Simulation summary

According to DFT (r2SCAN), an O atom (bonded to 3 In, 1 Ga and 1 Zn; to 2 In, 1 Ga and 1 Zn without the defect; 3.11 Å from the defect) at an O vacancy holding two H (charge 0; as two H on metals; the missing O was bonded to 1 In, 1 Ga and 2 Zn; nearest metals Ga at 1.9 Å, Zn at 2.1 Å, Zn at 3.1 Å, In at 3.3 Å and In at 3.4 Å) in melt-quenched amorphous InGaZnO$_4$ (quench rate 270 K/ps) (remark: such values missed their lab check; a learned potential made the glass; includes a lasting rearrangement of the glass; the sign means little, as η is near 1) has a ¹⁷O quadrupole coupling constant (C_Q) of 1.26 MHz and a quadrupolar asymmetry parameter η$_Q$ of 0.94.